First-principles data

| Formula | Symmetry | System | Functional | Work function φ [eV] |
|---|---|---|---|---|
| Sc4Pd2AuZn | No. 166 | (10-11) surface, outermost layer Sc, subsurface Zn | DFT (r2SCAN) | 3.34 |